| Crystal | Symmetry | Theory | Result |
|---|---|---|---|
| trigonal Ge$_5$Si | P31m | GGA-PBEsol | single-crystal elastic constant C33 167.3 GPa; single-crystal elastic constant C44 40.13 GPa; VRH Poisson's ratio 0.222; Vickers hardness (empirical model) 7.448 GPa |
| tetragonal Pt$_4$Cu$_3$ | I4/mmm | GGA-PBEsol | single-crystal elastic constant C33 253.9 GPa; single-crystal elastic constant C44 105.1 GPa; VRH Poisson's ratio 0.353; longitudinal sound speed in the polycrystalline material 4.418 km/s; v$_t$ (polycrystal) 2.103 km/s; θ$_D$ from the mean sound velocity 295.9 K |
| Ir3Zn2 | R-3m | GGA-PBEsol | single-crystal elastic constant C33 449.8 GPa; single-crystal elastic constant C44 72.51 GPa; VRH Poisson's ratio 0.317; longitudinal sound speed in the polycrystalline material 4.880 km/s; v$_t$ (polycrystal) 2.526 km/s; θ$_D$ from the mean sound velocity 351.4 K |
| tetragonal Sc$_2$BiO$_2$ | I4/mmm | GGA-PBEsol | single-crystal elastic constant C33 130.0 GPa; single-crystal elastic constant C44 20.71 GPa; VRH Poisson's ratio 0.300; longitudinal sound speed in the polycrystalline material 4.556 km/s; v$_t$ (polycrystal) 2.434 km/s; θ$_D$ from the mean sound velocity 316.5 K |
| tetragonal SrB$_2$C$_2$ | I4/mcm | r²SCAN | single-crystal elastic constant C33 161.6 GPa; single-crystal elastic constant C44 61.66 GPa; VRH Poisson's ratio 0.207; longitudinal sound speed in the polycrystalline material 8.455 km/s; v$_t$ (polycrystal) 5.141 km/s; θ$_D$ from the mean sound velocity 740.9 K |
| tetragonal Ca$_5$Au$_4$In | P4/mmm | GGA-PBEsol | single-crystal elastic constant C33 72.90 GPa; single-crystal elastic constant C44 32.72 GPa; VRH Poisson's ratio 0.312; longitudinal sound speed in the polycrystalline material 3.271 km/s; v$_t$ (polycrystal) 1.711 km/s; θ$_D$ from the mean sound velocity 198.6 K |
| rhombohedral Mg$_8$ScPt$_6$ | R$\bar{3}$ | GGA-PBEsol | single-crystal elastic constant C33 167.0 GPa; single-crystal elastic constant C44 38.29 GPa; VRH Poisson's ratio 0.316; longitudinal sound speed in the polycrystalline material 4.197 km/s; v$_t$ (polycrystal) 2.179 km/s; θ$_D$ from the mean sound velocity 274.7 K |
| tetragonal Mo$_4$Rh$_5$Zn | P4/mmm | GGA-PBEsol | single-crystal elastic constant C33 405.8 GPa; single-crystal elastic constant C44 173.9 GPa; VRH Poisson's ratio 0.273; longitudinal sound speed in the polycrystalline material 6.377 km/s; v$_t$ (polycrystal) 3.563 km/s; θ$_D$ from the mean sound velocity 489.3 K |
| tetragonal Sc$_2$BiO | P4/nmm | GGA-PBEsol | single-crystal elastic constant C33 186.7 GPa; single-crystal elastic constant C44 22.36 GPa; VRH Poisson's ratio 0.334 |
| Zr2VCo3 | R-3m | HSE12s | single-crystal elastic constant C33 369.1 GPa; single-crystal elastic constant C44 44.18 GPa; VRH Poisson's ratio 0.307; longitudinal sound speed in the polycrystalline material 5.970 km/s; v$_t$ (polycrystal) 3.152 km/s; θ$_D$ from the mean sound velocity 436.3 K |
| tetragonal LaAuGa$_2$Al$_4$ | P4/mmm | HSE06 | single-crystal elastic constant C33 145.9 GPa; single-crystal elastic constant C44 59.79 GPa; VRH Poisson's ratio 0.304 |
| tetragonal CaAg$_2$Zn$_2$ | I4/mmm | GGA-PBEsol | single-crystal elastic constant C33 103.6 GPa; single-crystal elastic constant C44 27.01 GPa; VRH Poisson's ratio 0.374; longitudinal sound speed in the polycrystalline material 3.741 km/s; v$_t$ (polycrystal) 1.680 km/s; θ$_D$ from the mean sound velocity 209.9 K |
| trigonal Zr$_3$VIn$_2$C$_2$ | P3m1 | GGA-PBEsol | single-crystal elastic constant C33 241.1 GPa; single-crystal elastic constant C44 85.70 GPa; VRH Poisson's ratio 0.223; longitudinal sound speed in the polycrystalline material 5.927 km/s; v$_t$ (polycrystal) 3.538 km/s; θ$_D$ from the mean sound velocity 456.2 K |
| tetragonal Ti$_4$IrCu | P4/mmm | GGA-PBEsol | single-crystal elastic constant C33 193.1 GPa; single-crystal elastic constant C44 101.7 GPa; VRH Poisson's ratio 0.293; longitudinal sound speed in the polycrystalline material 5.647 km/s; v$_t$ (polycrystal) 3.054 km/s; θ$_D$ from the mean sound velocity 411.6 K |
| tetragonal LaYBi | P4/nmm | HSE06 | single-crystal elastic constant C33 126.6 GPa; single-crystal elastic constant C44 28.39 GPa; VRH Poisson's ratio 0.242; longitudinal sound speed in the polycrystalline material 3.694 km/s; v$_t$ (polycrystal) 2.155 km/s; θ$_D$ from the mean sound velocity 222.9 K |
| trigonal Hf$_2$TiS$_4$Se$_2$ | P$\bar{3}$m1 | LDA | single-crystal elastic constant C33 63.19 GPa; single-crystal elastic constant C44 19.45 GPa; VRH Poisson's ratio 0.217 |
| tetragonal Cu$_8$Se | I4/mmm | GGA-PBEsol | single-crystal elastic constant C33 184.4 GPa; single-crystal elastic constant C44 62.44 GPa; VRH Poisson's ratio 0.365; longitudinal sound speed in the polycrystalline material 4.775 km/s; v$_t$ (polycrystal) 2.202 km/s; θ$_D$ from the mean sound velocity 322.0 K |
| tetragonal ZrTa$_2$WC$_4$ | I$\bar{4}$m2 | GGA-PBEsol | single-crystal elastic constant C33 751.1 GPa; single-crystal elastic constant C44 172.9 GPa; VRH Poisson's ratio 0.228; longitudinal sound speed in the polycrystalline material 6.941 km/s; v$_t$ (polycrystal) 4.121 km/s; θ$_D$ from the mean sound velocity 609.1 K |
| tetragonal Ba$_4$CaAg | P4/mmm | GGA-PBEsol | single-crystal elastic constant C33 18.66 GPa; single-crystal elastic constant C44 9.74 GPa; VRH Poisson's ratio 0.270; longitudinal sound speed in the polycrystalline material 2.376 km/s; v$_t$ (polycrystal) 1.334 km/s; θ$_D$ from the mean sound velocity 123.1 K |
| hexagonal LaPdGa | P$\bar{6}$m2 | HSE06 | single-crystal elastic constant C33 75.84 GPa; single-crystal elastic constant C44 18.22 GPa; VRH Poisson's ratio 0.419 |
| tetragonal YRu$_2$Zn$_2$C | P4/mmm | GGA-PBEsol | single-crystal elastic constant C33 240.9 GPa; single-crystal elastic constant C44 64.64 GPa; VRH Poisson's ratio 0.281 |
| rhombohedral AgCuNiSn | R$\bar{3}$m | GGA-PBEsol | single-crystal elastic constant C33 230.2 GPa; single-crystal elastic constant C44 27.54 GPa; VRH Poisson's ratio 0.406; longitudinal sound speed in the polycrystalline material 4.223 km/s; v$_t$ (polycrystal) 1.678 km/s; θ$_D$ from the mean sound velocity 231.3 K |
| trigonal Ba$_3$Sr$_2$In$_4$ | P$\bar{3}$m1 | GGA-PBEsol | single-crystal elastic constant C33 48.42 GPa; single-crystal elastic constant C44 12.64 GPa; VRH Poisson's ratio 0.239; longitudinal sound speed in the polycrystalline material 2.835 km/s; v$_t$ (polycrystal) 1.660 km/s; θ$_D$ from the mean sound velocity 166.2 K |
| hexagonal Ta$_4$CN$_3$ | P$\bar{6}$m2 | GGA-PBEsol | single-crystal elastic constant C33 851.3 GPa; single-crystal elastic constant C44 214.5 GPa; VRH Poisson's ratio 0.224; longitudinal sound speed in the polycrystalline material 6.628 km/s; v$_t$ (polycrystal) 3.956 km/s; θ$_D$ from the mean sound velocity 590.1 K |